SrAuP (Cmc21), (100) surface, 12.0 Å film by PBEsol+D3(BJ) -> valence band maximum below the vacuum level 4.23 eV